Calculations on HF adsorbed on Si-terminated Mo3Si(110) with detailed balance with unit sticking on r2SCAN+rVV10//rev-vdW-DF2 (remark: the same calculation in rev-vdW-DF2 missed its lab check on binding energies) yield a log10 of the desorption rate constant in s⁻¹ (200 °C) of 11.1, a log10 of the desorption rate constant in s⁻¹ (300 °C) of 11.5 and a log10 of the desorption rate constant in s⁻¹ (400 °C) of 11.8.
Calculations on CHNH adsorbed on the (110) facet of Mo5Si3 with Si as the terminating layer with rev-vdW-DF2 yield a net Bader charge on the adsorbate of -1.08 e, a work function change on adsorption (one adsorbate per 1.01 nm²) of -0.50 eV and a highest harmonic wavenumber of the adsorbate of 3357 cm-1.
With r2SCAN+rVV10, we obtain for Si0.5Ge0.5(100)-(2×1) with Cl-capped dimers (one Cl per dimer atom) and adsorbed GeH4 (not dissociated, surface concentration 0.82E14 cm-2) (remark: not checked against measurements; one random arrangement of the alloy) an adsorption energy (negative if bound) of -0.14 eV.
With PBE0-D3(BJ)//ωB97X-D3(BJ), we obtain for the vapor-phase elimination of atomic I from GeClI2 to give GeClI (remark: not checked against measurements) a bond dissociation energy at 0 K of 1.09 eV.